First-principles data

| Compound | Space group | System | Functional | Remark | Result |
|---|---|---|---|---|---|
| interstitial O near the interfaces of the Si(001)/SiO2/Hf0.5Zr0.5O2 stack | - | upper (001) Si/SiO2 face, interface 1, 0.6 Å into Si, bonded to 2 Si (charge 0) or 2 Si (charge -2) | HSE06 | one site in one model; its rebonding leaves an atom further out short of a bond; its depth differs with its charge; this method missed its lab check | isotropic 29Si hyperfine parameter at the most spin-polarized atom in charge state -1 -259.1 MHz |
| reaction Pt(CH3)3(Cp)* → Pt(CH3)3* + (Cp)* on Pt(111) | - | - | harmonic transition-state theory on r2SCAN+rVV10//rev-vdW-DF2 | the same calculation in rev-vdW-DF2 missed its lab check on barriers; only an estimate, as no saddle converged | log10 k_fwd (s⁻¹) at 200 °C 8.2; log10 k_fwd (s⁻¹) at 300 °C 9.1; log10 k_fwd (s⁻¹) at 400 °C 9.6; log10 of the site-normalized backward rate constant in s⁻¹ at unit coverages, 300 °C -13.8; log10 γ at 300 °C, γ = reaction probability per gas-surface collision 0.0 |
| amorphous SiO2 surface with 4.1 OH groups per nm² | - | band of the O-H stretch of hydrogen-bonded OH bonded to Si (one mode per cell) at the reacting site after the step O-H* + (O)2Hf(NEtMe)2* → (O)3Hf(NEtMe)* + HNEtMe (earlier: Hf(NEtMe)4 binds at O-H and loses NEtMe as HNEtMe, then the grafted group loses NEtMe as HNEtMe to another O-H), cell area 1.5 nm² | PBEsol | not checked against measurements; one small patch, and a learned potential made the glass; the product may have lower forms; rough, from few k-points | in-plane infrared intensity Ix + Iy per cell 1400 km/mol |
| amorphous oxide with a metal composition of In:Ga:Zn = 1:4:1 | - | O atom (bonded to 1 In, 1 Ga and 1 Zn; 2.66 Å from the defect) at interstitial H (charge +1; as a hydroxyl; nearest metals Ga at 2.4 Å, In at 2.8 Å, Ga at 2.8 Å, Ga at 3.0 Å and In at 3.1 Å) | HSE06 on r2SCAN geometries | such values missed their lab check; a learned potential made the glass | C_Q(¹⁷O) -4.17 MHz |
| RuTi | Pm-3m, no. 221 | magnesium incorporated on the titanium sublattice | optB86b-vdW on r2SCAN geometries | not checked against measurements; may not be converged with the cell's size | Mg impurity formation energy, referenced to bulk Mg and bulk Ti 0.89 eV |
| hydroxylated anatase TiO2(001) with 4.7 terminal OH/nm² | - | reaction O-TiF3* + H2O → O-TiF2(OH)* + HF (co-reactant's ligand exchange; following O-H* + TiF4 → O-TiF3* + HF; the grafted Ti is bonded to one O and one OH of the surface), 1.28 nm² surface cell | HSE06-D3(BJ)//r2SCAN+rVV10 | r2SCAN+rVV10 missed its lab check on barriers | barrier height referenced to the adsorbed state 0.81 eV; ETS relative to separated reactants 0.18 eV; energy barrier of the reverse surface reaction, from adsorbed products 0.13 eV; overall activation energy, largest rise from any state to a later one, with desorption included 1.05 eV |
| carbon substituted for silicon near the interface of SiO2 with the (1-100) face of 4H-SiC | - | 0.3 Å into the amorphous SiO2 from interface 1, at a site bonded to 1 C + 3 O | HSE06 | one site in one model; one charge is only metastable; this method missed its lab check; includes rebonding | vertical +1-to-0 level measured from the valence band maximum of 4H-SiC 1.75 eV; E_rel (q: +1 → 0, after the vertical transition) 2.30 eV; ΔQ (+1/0) 3.3 amu^½ Å |
| a-In-Zn-O (cation ratio In:Zn = 1:5) | - | O atom (bonded to 4 Zn; 3.37 Å from the defect) at an O vacancy (charge 0; the missing O was bonded to 1 In and 3 Zn; nearest metals Zn at 1.7 Å, Zn at 1.7 Å, Zn at 1.7 Å, In at 2.5 Å and In at 3.4 Å) | r²SCAN | such values missed their lab check; a learned potential made the glass | C_Q(¹⁷O) 1.82 MHz; quadrupolar asymmetry parameter ηQ 0.54 |
| bare Cu2O(111) | - | ordered monolayer of the carboxylic acid C7HF5O2 (R-COOH → RCOO* + H*, R = pentafluorophenyl, H* on a surface anion), 2.15 molecules per nm², 2 per cell | rev-vdW-DF2 | a non-stoichiometric surface may be more stable; protons moved, so the layer isn't quite the equation's product; includes a rearrangement of the surface | mean number of adsorbate–substrate bonds 1 per molecule; average O(molecule)–Cu(surface) bond distance 1.85 Å |
| AlAs8Ga7 | F-43m, no. 216 | potassium incorporated on the aluminum sublattice, atomically ordered alloy, growth limit most favourable to defect formation, potassium and aluminum chemical potentials of -1.08 and -1.06 eV, respectively, measured from the elements | r2SCAN with HSE06 band edges + a polaron self-interaction correction | not converged with the cell's size; not checked against measurements | defect formation energy at the valence band maximum (q = -1) 4.29 eV; ΔHf (EF = E_VBM + Eg/2) 3.54 eV |
| a-Ga-Zn-O (cation ratio Ga:Zn = 2:1) | - | O atom (neighbours Ga at 1.90 Å (which has 4 O), Ga at 1.91 Å (4 O), Ga at 1.93 Å (4 O); 2.78 Å from the defect) at an O vacancy (charge 0; the missing O was bonded to 2 Ga and 1 Zn; nearest metals Ga at 1.7 Å, Zn at 1.7 Å, Ga at 2.4 Å, Ga at 3.2 Å and Ga at 3.5 Å) | r2SCAN ΔSCF | not checked against measurements; a learned potential made the glass | O 1s core-level shift (CLS) from the mean O binding energy in the pristine film 0.84 eV |
| reaction NH* → H* + N* on Al/Co-terminated CoAl(110) precovered with 14.3 Al per nm² | - | surface cell area 0.91 nm² | rev-vdW-DF2 | this method missed its lab check on clean surfaces' barriers; the surface itself rearranges | reverse activation energy relative to the separately adsorbed products 1.78 eV |
| Si(100)-(2×1), with one OH and one H on each dimer, and every OH on the same side of the row | - | C atom (in C10H10Ni; bonded to H and 2 C, and to Si of the surface; one of 2 alike) of reacted NiCp2 (inserted into a surface Si-Si bond), coverage 0.85 per nm² | PBEsol ΔSCF on r2SCAN+rVV10 geometries | its lab check passed, but had no case like this; the surface is metastable, as it has a lower form; other products may be lower | C 1s BE (vs. E_vac of the adsorbate-free surface, one-point calibration to experiment) 288.78 eV |
| a-Ga-Zn-O (cation ratio Ga:Zn = 5:1) | - | Ga atom (neighbours O at 1.84, 1.84 and 1.86 Å; nearest metal Ga at 2.70 Å; 1.93 Å from the defect) with the most spin in its sphere at an O vacancy holding one H (charge 0; as H on metal; the missing O was bonded to 3 Ga and 1 Zn; nearest metals Ga at 1.6 Å, Ga at 1.9 Å, Ga at 2.0 Å, Zn at 2.6 Å and Ga at 3.5 Å) | LAK on r2SCAN geometries | a learned potential made the glass; this form is never the stable one in HSE06 | s-like net spin within the atom's PAW radius 0.109 electrons; p-projected spin density integrated over the atomic PAW sphere 0.118 electrons; atomic d spin population ρd within the PAW radius 0.013 electrons |
| monoclinic hafnium oxide | - | lithium interstitial neighboring lutetium incorporated on the hafnium sublattice, charge +1, spin 1/2, about C1 symmetry, nucleus: O with 3 Hf at 2.04 to 2.17 Å, 2.72 Å from the atom with the most spin | PBEsol on HSE06 geometries | - | isotropic part of the ¹⁷O hyperfine tensor -6.67 MHz; anisotropic part b of the ¹⁷O hyperfine interaction (A∥ = a_iso + 2b) -13.6 MHz; electric quadrupole interaction constant eQV_zz/h of O-17 -1.27 MHz; spin density integrated over the atom's Voronoi cell 0.087 electrons |
| h-boron nitride | - | vacant boron site neighboring carbon incorporated on the boron sublattice, at the measured lattice, charge 0, Cs symmetry, local vibrational mode: the only one, mainly a stretch of N-C | HSE06 | may lie within the host's longitudinal optical band | harmonic vibrational frequency 1599 1/cm |
| glassy As2Se3 | - | one CO2 molecule, diffusion bottleneck in a single cell, its center 2.23 Å from the closest atom of the guest-free glass, closest contact d(C–As) = 2.92 Å | r2SCAN+rVV10 | a learned potential made the glass; a lower path may be missing | jump length across the barrier 3.2 Å; maximum net host-atom displacement Δr_max for the jump 0.9 Å; activation energy for that single hop out of the shallower well (coarser computational settings) 0.25 eV; Em of that single hop from its lower-energy site (coarser settings) 0.29 eV |
| substitutional Ru on the Si site at the Si-terminated CoSi2(111)/Ti(0001) coincidence interface | - | solute coverage 1 atom per 0.86 nm², 7:12 coincidence cell, 10.9° rotation, Ti strained -2.2% and -2.2% | RPBE | the same calculation in r2SCAN missed its lab check; an idealized interface, with no sites tried inside the Ti; the partner has distorted; a lower, rearranged form isn't counted; the interface was relaxed in a higher electronic state; the conductor would break within itself first | Rice-Wang change in cleavage work per impurity atom (negative when embrittling), impurity left on the CoSi2 side of the cleaved interface -0.69 eV |
| non-crystalline Ta60Al15N25 | - | formed by rapid cooling of the melt | LDA on PBEsol geometries | a learned potential made the glass | electronic density of states at the Fermi energy 0.49 states/(eV atom) |
| Al/Rh-terminated RhAl(110) with N in a subsurface interstitial position | - | 1.3 N/nm², most stable site at depth ≤ 2.15 Å | rev-vdW-DF2 | - | maximum atomic displacement d_max in the host 0.56 Å; elastic energy of the host crystal 0.86 eV |
| amorphous oxide with a metal composition of In:Ga:Zn = 3:2:1 | - | O atom (neighbours Ga at 1.95 Å (which has 4 O), Zn at 2.09 Å (5 O), In at 2.20 Å (5 O), In at 2.23 Å (6 O); 2.53 Å from the defect) at an O vacancy holding one H (charge +1; as H on metal; the missing O was bonded to 1 In, 1 Ga and 1 Zn; nearest metals Ga at 1.8 Å, In at 2.1 Å, Zn at 2.3 Å, Ga at 3.1 Å and In at 3.7 Å) | HSE06 on r2SCAN geometries | such values missed their lab check; a learned potential made the glass | C_Q(¹⁷O) 2.76 MHz; quadrupolar asymmetry parameter ηQ 0.61 |
| α-alumina | R-3c, no. 167 | vacant oxygen site neighboring sulfur incorporated on the oxygen sublattice, in the most stable geometry along its diffusion pathway | HSE06 | a rival form or path lies close; not checked against measurements | lowest eigenvalue of the elastic dipole tensor in charge state 0 (positive for lattice expansion) 14.2 eV; P2 (q = 0), elastic dipole tensor eigenvalue with P1 ≤ P2 ≤ P3 (positive for expansion) 17.9 eV; P1 in the 0 charge state (elastic dipole principal values ordered P1 ≥ P2 ≥ P3, positive for dilatation of the crystal) 27.8 eV |
| rhombohedral YOF | R-3m | Co on Y's site | r2SCAN with HSE06 band edges | the carriers may be the host's own; a charge may not be stable; a further charge may be stable; this method missed its lab check | lowest stable net charge -3 e |
| amorphous InGaZnO4 generated with a cooling rate of 270 K/ps | - | O atom (bonded to 1 Ga and 2 Zn; 2.88 Å from the defect) at an O vacancy holding one H (charge -1; as H on metal; the missing O was bonded to 1 In, 1 Ga and 2 Zn; nearest metals Ga at 1.7 Å, Zn at 1.9 Å, In at 2.1 Å, Zn at 2.2 Å and Zn at 3.4 Å) | HSE06 on r2SCAN geometries | such values missed their lab check; a learned potential made the glass; metals trap two of the electrons, and in HSE06 such forms are almost never as stable as charge +1 | C_Q(¹⁷O) 3.78 MHz |